DFT results

At the rev-vdW-DF2 level, an atomically thin sheet of hexagonal BN in P-6m2, #187 (thickness of 3 layers) shows an E_vac − E_VBM of 5.95 eV.